{"compound": "O interstitial near the amorphous Al2O3/amorphous InGaZn4O7 interface", "system": "depth of 0.1 Å in amorphous Al2O3 from interface 1, 2 O neighbor(s) in charge state +2, 2 Al and 3 Zn neighbor(s) in charge state -2", "method": "HISS", "remark": "one site in one model; the defect moves or rebonds away from this site; not converged with the cell's size; its depth differs with its charge; the same calculation in HSE06 missed its lab check", "effective U for charge state 0 [eV]": 1.15}